DFT results

amorphous MoO3 surface bearing 4.1 OH groups per square nanometer, a model of the native oxide on Mo metal, reaction O-H* + hexyne → O-(hexyne·H)* (hexyne = 3-hexyne), surface cell area 1.46 nm², p = 10 Pa; transition-state theory on HSE06-D3(BJ)//r2SCAN+rVV10 (remark: r2SCAN+rVV10 missed its lab check on sticking probabilities; a structure isn't fully relaxed; one patch of a glass that a learned potential made; the product can fall back, so it assumes a further step that takes 1 s); log10 of the net rate per site in s⁻¹ at 150 °C, ignoring competing reactions: -4.1; log10 of the net rate per site in s⁻¹ at 250 °C, ignoring competing reactions: -3.5; log10 of the net rate per site in s⁻¹ at 350 °C, ignoring competing reactions: -3.0; log10 of the net rate per site in s⁻¹ at 450 °C, ignoring competing reactions: -3.4
[GeCl3(OH)2]⁻(aq), singlet trigonal-bipyramidal complex; B3LYP-D4/C-PCM with 12 explicit outer waters; mean length of the Ge–Cl bonds: 2.307 Å; average Ge–O distance to the hydroxo ligands: 1.798 Å; number of H-bonds donated to outer-shell waters: 2; total number of HBs accepted from the outer solvating waters: 5
gaseous ZnCl2(NHMe2), name: dichloro(dimethylamine)zinc; B2GP-PLYP-D3(BJ)//ωB97X-D3(BJ) (remark: not checked against measurements); adiabatic ionisation potential (AIP) for forming the cation as weakly bound fragments: 8.91 eV; adiabatic EA: 0.38 eV; VDE of the anion: 1.72 eV
a-Ga-Zn-O (cation ratio Ga:Zn = 1:1), Zn atom (bonded to 4 O; 3.29 Å from the defect) at an O vacancy (charge 0; the missing O was bonded to 2 Ga and 1 Zn; nearest metals Ga at 1.4 Å, Zn at 1.8 Å, Ga at 2.1 Å, Ga at 3.3 Å and Zn at 3.3 Å); HSE06 on r2SCAN geometries (remark: such values missed their lab check; a learned potential made the glass); ⁶⁷Zn quadrupolar coupling constant C_Q: 31.5 MHz
TaSi2 (space group P6222), stoichiometric composition; RPBE + transition-state theory with r2SCAN vibrations (remark: the same calculation in r2SCAN missed its lab check on diffusion in compounds; a lower path may exist); diffusion activation energy Q of Ta in the c direction at 300 °C (net atomic transport, not tracer): 5.13 eV; log₁₀ of the c-axis Ta diffusivity for net mass transport (not the tracer diffusivity) in cm²/s at 100 °C: -69.9; log₁₀ of the c-axis Ta diffusivity for net mass transport (not the tracer diffusivity) in cm²/s at 300 °C: -45.7; log₁₀ of the c-axis Ta diffusivity for net mass transport (not the tracer diffusivity) in cm²/s at 400 °C: -39.0
isolated neutral Cl–Mn atom pair, lowest state identified, spin-unrestricted SCF; scalar-relativistic r2SCAN; twice the total spin projection (2S_z) at 0.2 Å: 0.00; twice the total spin projection (2S_z) at 0.25 Å: 2; twice the total spin projection (2S_z) at 0.3 Å: 2; twice the total spin projection (2S_z) at 0.35 Å: 2; twice the total spin projection (2S_z) at 0.4 Å: 2; twice the total spin projection (2S_z) at 0.45 Å: 0.00
Al(C2H5)2F on Al/Rh-terminated RhAl(110); RPBE//rev-vdW-DF2 (remark: the same calculation in rev-vdW-DF2 missed its lab check); adsorbate binding energy (negative = attractive): -0.65 eV; ΔEf [Al(s), CH4(g), HF(g), H2(g) reference]: 1.29 eV
gaseous PMe2(NEt2), name: (diethylamino)dimethylphosphine; binary-encounter-Bethe (BEB) theory on Hartree-Fock orbitals with an ωB97M-V threshold (remark: not checked against measurements); electron-impact TICS at 8 eV: 0.00890 Å²; electron-impact TICS at 10 eV: 0.665 Å²; electron-impact TICS at 12 eV: 1.45 Å²; electron-impact TICS at 15 eV: 3.14 Å²; electron-impact TICS at 20 eV: 7.95 Å²; electron-impact TICS at 30 eV: 15.1 Å²
substitutional Mo on the W site in amorphous W50Si20N30, average over sites; PBEsol on r2SCAN geometries (remark: not checked against measurements; a learned potential made the glass; sites were chosen for an easy hop of the host's atom); solute–vacancy binding energy for an adjacent W vacancy (positive = attraction): 0.02 eV; Em into a neighbouring V_W: 1.14 eV; difference in vacancy-mediated diffusion activation energy from W self-diffusion, taken as barrier difference less vacancy binding energy: -0.14 eV
InGaZnO4 (amorphous, 6.9 surface OH per nm²), Si atom (in C3H9Si; bonded to 3 C, and to O of the surface) of reacted SiMe3Cl (split into C3H9Si (on O) and Cl (on In)), adsorption density 0.86 nm⁻²; r2SCAN on r2SCAN+rVV10 geometries (remark: one small patch, and a learned potential made the glass; the surface is metastable, as it has a lower form; other products may be lower); ground-state QTAIM charge of Si: 2.88 e; Bader charge on core-ionised Si, counting the hole's positive charge: 2.18 e; number of electrons gained by the adsorbate on core-hole formation from Bader analysis, which overestimates the charge transfer: 0.22
first transition state in the aqueous oxidation of the Si-Si bond of Si(OH)-Si under the dimer of a nine-atom cage cut from Si(100) and capped with H (a cluster model of silicon) by peracetic acid, 3 further explicit waters, etchant at 1 mol/L, multistep oxidation; at this point: Si-O forms and 2 H transfers; ωB97M-V/SMD//B3LYP-D4; Wiberg bond index of the Si–Si bond to the leaving group: 0.87; intrinsic atomic orbital partial charge on the central silicon atom: 0.72 e; partial charge on the leaving silicon from intrinsic atomic orbital analysis: 0.15 e; Wiberg bond index of the forming Si–O bond: 0.36
a-Ga-Zn-O (cation ratio Ga:Zn = 1:5), Zn atom (bonded to 4 O; 3.79 Å from the defect) at an O vacancy holding one H (charge -1; as H on metal; the missing O was bonded to 1 Ga and 2 Zn; nearest metals Zn at 1.8 Å, Zn at 2.1 Å, Zn at 2.7 Å, Zn at 2.7 Å and Ga at 2.9 Å); r2SCAN meta-GGA (remark: such values missed their lab check; a learned potential made the glass; metals trap two of the electrons, and in HSE06 such forms are almost never as stable as charge +1); ⁶⁷Zn quadrupolar coupling constant C_Q: -4.5 MHz; electric field gradient asymmetry parameter: 0.56
gas-phase electron-impact dissociative ionization TiOBr + e⁻ → O⁺ + TiBr + 2e⁻; ωB97M-V//ωB97X-D3(BJ) (remark: not checked against measurements); thermochemical onset at 0 K: 20.70 eV
gas-phase reaction Cr(CO)5(PEt3) → Cr(CO)4(PEt3) + CO; a collision-limit estimate on r2SCAN-D4//PBE0-D3(BJ) (remark: not checked against measurements); log10 of an upper bound on the high-pressure rate constant in s⁻¹ at 200 °C: -2.7; log10 of an upper bound on the high-pressure rate constant in s⁻¹ at 300 °C: 1.0; log10 of an upper bound on the high-pressure rate constant in s⁻¹ at 400 °C: 3.6
Pt2Ga (space group Pmma), r2SCAN structure, axes b < c < a; LAK + Boltzmann transport with a constant mean free path (remark: the same calculation in r2SCAN missed its lab check); apparent carrier concentration from the magnitude of the mean Hall coefficient at 295 K: 0.623 ×10²² cm⁻³; Hall mobility at 295 K normalized to a 1 nm mean free path: 1.84 cm²/(V s)
AlMe3 adsorbed on fluorinated bixbyite In2O3(111), with 3.4 bridging F per nm², coverage 0.56 per nm², intact; r2SCAN+rVV10 (remark: at best metastable, as a reacted form is lower in r2SCAN+rVV10); d_min(C_ads-In_surf): 2.37 Å; d_min(Al_ads-O_surf): 1.84 Å; largest change in Al-C bond length on adsorption: 0.229 Å